When Ti12GeW2O32 (space group C2) is calculated with DD-r2SCANH with spin-orbit coupling, the calculated electronic band gap is 4.10 eV.